Calculated properties

According to r2SCAN shifted to the HSE06 gap, the cesium potassium thallium fluoride Cs₂K₃TlF₆ [C2/m] has a refractive index at 589 nm (at 30° from c) of 1.58, a refractive index at 589 nm (at 43° from a) of 1.59 and a refractive index at 589 nm (along b) of 1.59.